Calculated properties

At the r²SCAN level, an O vacancy in the near-interface region of amorphous Al2O3 on (001)-oriented bixbyite In2O3 (distance from interface 2 into the amorphous Al2O3: 0.0 Å) (remark: one site in one model; shallow levels aren't counted; includes a wider rearrangement of the stack; a lower structure may be missing) shows a stable net charge for E_F anywhere between E_v and E_c of bixbyite In2O3 of 2 e.